## HfTiZrSn [P4mm]
PBEsol+DMFT results
largest lasting moment of a d shell in the paramagnet: 0.277 μB
largest instantaneous moment of a d shell: 1.674 μB
mass enhancement of the quasiparticles: 1.098

## Ni3V2O8 [Cmce]
PBEsol+DMFT results
largest lasting moment of a d shell in the paramagnet: 1.841 μB
largest instantaneous moment of a d shell: 1.890 μB

## V₃Nb₃Pt₂ [R32]
PBEsol+DMFT results
largest lasting moment of a d shell in the paramagnet: 0.494 μB
largest instantaneous moment of a d shell: 1.946 μB
mass enhancement of the quasiparticles: 1.339

## Ti₃Nb [Cmcm]
PBEsol+DMFT results
largest lasting moment of a d shell in the paramagnet: 0.206 μB
largest instantaneous moment of a d shell: 1.773 μB
mass enhancement of the quasiparticles: 1.198

## Fe₂Co₃Ni [C2/m]
PBEsol+DMFT results
largest lasting moment of a d shell in the paramagnet: 1.768 μB
largest instantaneous moment of a d shell: 2.361 μB

## HfNi₂Si₂ [I4/mmm]
PBEsol+DMFT results
largest lasting moment of a d shell in the paramagnet: 0.048 μB
largest instantaneous moment of a d shell: 0.963 μB
mass enhancement of the quasiparticles: 1.135

## ordered MoSSe₀.₅Te₀.₅ [P3m1]
PBEsol+DMFT results
largest lasting moment of a d shell in the paramagnet: 0.140 μB
largest instantaneous moment of a d shell: 1.819 μB
mass enhancement of the quasiparticles: 1.134

## Ta₃Nb₂W [Cmmm]
PBEsol+DMFT results
largest lasting moment of a d shell in the paramagnet: 0.135 μB
largest instantaneous moment of a d shell: 1.734 μB
mass enhancement of the quasiparticles: 1.049